Simulation summary

Calculations on Ga2In2SeTe3 (R3m) ((0001)-plane biaxial strain: -3.6%) with r2SCAN meta-GGA yield a theoretical bandgap of 0.00 eV. Calculations on Sc5TiZn6 (Immm) with r2SCAN meta-GGA yield an E_form of -0.38 eV/atom. With PET-MAD-S 1.6 (machine-learned potential), we obtain for a sheet of ScGeBiTe4 (+1% biaxial strain in its plane) a total energy per atom referenced to zero strain of 1.300 meV per atom and an avg. in-plane σ_2D (tension > 0) of 0.901 N/m. Calculations on PdSe2Tl2 (Immm) with AM05 (remark: doubtful: it includes the strain energy of another functional's geometry) yield an E_form of -0.35 eV/atom.